When Pd4MnNi4 (space group I4/mmm) is calculated with SevenNet-0 (machine-learned potential), the bulk modulus K is 151 GPa.